Computed values

Compound  Space group  Case  Functional  Remark  Result
simple cubic Sn  -  -  GGA-PBEsol  doubtful  density of states within about 0.2 eV of the Fermi level 0.568 states/eV per atom
tetragonal KCuMoN2  P-4m2, tetragonal  -  SCAN  -  density of states within about 0.2 eV of the Fermi level 0.531 states/eV per atom
tetragonal MgAlCH  P4/mmm, tetragonal  -  PBE+D3  -  density of states within about 0.2 eV of the Fermi level 0.103 states/eV per atom
hexagonal FeB3N4  P-6m2, hexagonal  -  DFT-LDA  -  density of states within about 0.2 eV of the Fermi level 0.177 states/eV per atom
cubic WMn2Sn  Fm-3m, cubic  -  revPBE  doubtful  density of states within about 0.2 eV of the Fermi level 0.308 states/eV per atom
monoclinic Ga2Al2N3As  Cm, monoclinic  +0.75% axial strain in the [001] direction  GGA-PBE  -  density of states within about 0.2 eV of the Fermi level 0.070 states/eV per atom; energy relative to the unstrained cell 0.408 meV/atom; uniaxial stress, positive in tension 1.282 GPa
Ba2TiMoO6  P4/mmm  -  GGA-PBEsol  -  density of states within about 0.2 eV of the Fermi level 0.255 states/eV per atom
trigonal SnSi2  P3m1, trigonal  in the GeSi2 lattice  r²SCAN  -  density of states within about 0.2 eV of the Fermi level 0.060 states/eV per atom